Calculated properties

| formula | space group | functional | refractive index extrapolated to infinite wavelength | ion-clamped dielectric constant | index of refraction at 589 nm | long-wavelength birefringence | birefringence at 589 nm | Vd |
|---|---|---|---|---|---|---|---|---|
| LiBaCeCl6 | P-31c | r²SCAN+U shifted to the HSE06 gap | 1.60 | 2.57 | 1.62 | 0.011 | 0.012 | 60 |